DFT results

r2SCAN meta-GGA run on MnNi7As2 in No. 139 finished: calculated energy band gap = 0.00 eV
r2SCAN meta-GGA run on Ni2IrSi in No. 123 finished: magnitude of the Ni spin magnetic moment with spin-orbit coupling = 0.41 μB, total spin moment (SOC included) = 0.80 μB per formula unit
r2SCAN meta-GGA run on LaYAg in I4mm finished: Im ε_inter at ħω = 0.5 eV = 29, Im ε_inter at ħω = 0.75 eV = 32, Im ε_inter at ħω = 1 eV = 33, Im ε_inter at ħω = 1.25 eV = 26, Im ε_inter at ħω = 1.5 eV = 24, Im ε_inter at ħω = 2 eV = 18
r2SCAN+U run on Ba2CaBi2CuF14 in No. 15 finished: n(Ba 5p) per atom summed over filled states = 6.0, occupied Ba 5p band centre relative to the VBM = -9.72 eV, n(Bi 6s) per atom summed over filled states = 1.8, occupied Bi 6s band centre relative to the VBM = -6.90 eV, n(Bi 6p) per atom summed over filled states = 1.0, occupied Bi 6p band centre relative to the VBM = -3.80 eV
r2SCAN meta-GGA run on ScHf3Pt12 in No. 123 finished: n(Sc 3d) per atom summed over filled states = 1.8, occupied Sc 3d band center relative to the Fermi level = -3.26 eV, n(Hf 5d) per atom summed over filled states = 2.9, occupied Hf 5d band center relative to the Fermi level = -4.04 eV, n(Pt 5d) per atom summed over filled states = 9.0, occupied Pt 5d band center relative to the Fermi level = -3.69 eV
r2SCAN meta-GGA run on La3PtAu3 in No. 12 finished: n(La 5d) per atom summed over filled states = 2.1, occupied La 5d band center relative to the Fermi level = -2.55 eV, n(La 4f) per atom summed over filled states = 0.2, occupied La 4f band center relative to the Fermi level = -2.49 eV, n(Pt 5d) per atom summed over filled states = 9.0, occupied Pt 5d band center relative to the Fermi level = -3.33 eV
r2SCAN meta-GGA run on Au4GaGe in No. 10 finished: calculated energy band gap = 0.00 eV
r2SCAN meta-GGA run on MnRhGa in P63/mmc finished: ħω_p = 4.88 eV, root-mean-square Fermi velocity = 5.85 ×10⁵ m/s, λ × ρ0 = 12.6 ×10⁻¹⁶ Ω m², ħω_p,min = 3.86 eV, maximum plasma frequency = 5.32 eV, product of bulk resistivity and mean free path (ρ0λ) along the optimal axis = 10.7 ×10⁻¹⁶ Ω m²
r2SCAN meta-GGA run on PdCu4Si in No. 12 finished: formation energy = -0.14 eV atom⁻¹
r2SCAN meta-GGA run on Y2Au3Zn4Al in No. 115 finished: density of states at the Fermi energy including spin-orbit interaction = 0.45 per eV per atom
r2SCAN meta-GGA run on YAu3 in No. 225 finished: mean atoms-in-molecules (AIM) charge on Y = 1.86 e, mean atoms-in-molecules (AIM) charge on Au = -0.62 e
r2SCAN+rVV10 run on Sn2TeSe2 in Immm, 119Sn Mössbauer spectrum finished: Sn Mössbauer shift δ (w.r.t. CaSnO3 or SnO2) = 2.59 mm/s, Mössbauer quadrupole splitting of tin = -0.72 mm/s, principal EFG component Vzz at the Sn site = 8.66 ×10²¹ V/m², EFG asymmetry parameter η at the Sn site = 0.11